Computed values

tetragonal Ga₂LiNaTe₄ (I4̄)
functional: HSEsol
theoretical direct band gap: 2.50 eV
ρ_calc: 4.50 g/cc
energy relative to the most stable decomposition products: 26 meV per atom

cubic U₃RaCs₄O₁₂ (Im3̄)
functional: HSE06
theoretical direct band gap: 4.02 eV

monoclinic CuOHF (P2₁/c)
functional: PBE0
theoretical direct band gap: 5.29 eV
ρ_calc: 4.16 g/cc

monoclinic PdI₂Br (C2/m)
functional: HSE06
theoretical direct band gap: 0.55 eV

cubic GeF₄ (I4̄3m)
functional: rev-vdW-DF2
theoretical direct band gap: 5.74 eV

tetragonal TiCu₂Cs₂S₄ (P4₂/mcm)
functional: HSEsol
theoretical direct band gap: 2.95 eV
ρ_calc: 4.37 g/cc
energy relative to the most stable decomposition products: -56 meV per atom

Mg2TaN3 (C2/m)
functional: HSE06
theoretical direct band gap: 2.54 eV

orthorhombic CoF₃ (Cmmm)
functional: r²SCAN+U
theoretical direct band gap: 2.08 eV

monoclinic B₃P₃N₈ (Pm)
functional: HSE06
theoretical direct band gap: 3.89 eV

BaSr2F6 (P-62m)
functional: PBE0
theoretical direct band gap: 9.51 eV
ρ_calc: 4.93 g/cc

MnP2O7 (P21)
functional: r²SCAN
theoretical direct band gap: 2.10 eV

orthorhombic SiS₂ (Pna2₁)
functional: HSE06+D3
theoretical direct band gap: 4.22 eV
ρ_calc: 2.47 g/cc
energy relative to the most stable decomposition products: 33 meV per atom
measured: SiS2 (orthorhombic, Ibam): density 2.04 g/cm³

monoclinic CoBiRa₂O₆ (C2/m)
functional: r²SCAN+U
theoretical direct band gap: 1.27 eV

monoclinic Ca₂SbSeI₅ (C2/m)
functional: HSE06
theoretical direct band gap: 2.28 eV

rhombohedral Pt₃KBr₇ (R3)
functional: HSE06
theoretical direct band gap: 2.64 eV

Rb3YF6 (P21/c)
functional: HSE06
theoretical direct band gap: 8.52 eV